Simulation summary

| Formula | Symmetry | Case | Method | D(E) averaged from about 0.2 eV below to about 0.2 eV above E_F [states/eV per atom] | Spin polarization near the Fermi level [%] | Largest single-site spin moment (m_max) [Bohr magnetons] |
|---|---|---|---|---|---|---|
| Rb2RhF6(11-20) slab | No. 164 | 8.8 Å film | WC | 0.800 | -95.85 | 0.713 |